With a collision-limit estimate on PBE0-D3(BJ), we obtain for the gas-phase reaction Si(CH2tBu)F3 → SiF3 + CH2tBu (remark: not checked against measurements) a log10(k∞,max/s⁻¹) at 200 °C of -23.8, a log10(k∞,max/s⁻¹) at 300 °C of -16.1 and a log10(k∞,max/s⁻¹) at 400 °C of -10.8.

Calculations on the gas-phase reaction As(SH)3 → As(SH)2 + SH with a collision-limit estimate on CCSD(T)//PBE0-D3(BJ) (remark: not checked against measurements) yield a log10(k∞,max/s⁻¹) at 200 °C of -7.8, a log10(k∞,max/s⁻¹) at 300 °C of -3.3 and a log10(k∞,max/s⁻¹) at 400 °C of -0.1.